Simulation summary

At the DFT-r2SCAN level, La₁₁Ag₉Au₄ (Cmmm) shows a calculated band gap with spin-orbit coupling of 0.00 eV.
At the DFT-r2SCAN level, La₄Pt₃Si (Pmm2) shows a calculated band gap with spin-orbit coupling of 0.00 eV.
At the DFT-r2SCAN level, VWMo (C2/m) shows a calculated band gap with spin-orbit coupling of 0.00 eV.
According to DFT-HSE06, CsNaIn₂Bi₂ (P3̄m1) has a calculated band gap with spin-orbit coupling of 0.00 eV.
At the r2SCAN+rVV10 level, Pt2IrTe6 (P-31m) shows a calculated band gap with spin-orbit coupling of 0.00 eV.
According to r2SCAN+rVV10, UV₂Se₆ (C2/m) has a calculated band gap with spin-orbit coupling of 0.00 eV.
According to DFT-HSE06, MgPtTe₂ (Immm) has a calculated band gap with spin-orbit coupling of 0.00 eV.
According to DFT-r2SCAN, Ca₂NiAu (Amm2) has a calculated band gap with spin-orbit coupling of 0.00 eV.
According to DFT-r2SCAN, Ca₂Pt₂Si (C2/c) has a calculated band gap with spin-orbit coupling of 0.00 eV.
At the DFT-r2SCAN level, Ni4Pt (I4/m) shows a calculated band gap with spin-orbit coupling of 0.00 eV.
According to DFT-HSE06, Na₆CdSn₂ (C2/m) has a calculated band gap with spin-orbit coupling of 0.00 eV.
At the DFT-r2SCAN level, Ta₃CAs (Cmcm) shows a calculated band gap with spin-orbit coupling of 0.00 eV.